Simulation summary

Within r2SCAN+rVV10, trigonal Cr2 Pd1 Te6 in P-31m, trigonal is found to have an E_form of -0.34 eV atom⁻¹.

Sc2Mn3Zn3Cd in Cm was studied in HSE06 (remark: doubtful: the cell isn't fully relaxed), where its E_form equals 0.48 eV atom⁻¹.

Within SCAN+rVV10, tetragonal Fe13 Ge1 Sn2 in P4/mmm, tetragonal (remark: doubtful: it includes the strain energy of another functional's geometry) is found to have an E_form of -0.03 eV atom⁻¹.

rhombohedral Au1 Bi6 Pd3 Sb2 in R-3, rhombohedral was studied in MS-B86bl (remark: doubtful: it includes the strain energy of another functional's geometry), where its E_form equals -0.22 eV atom⁻¹.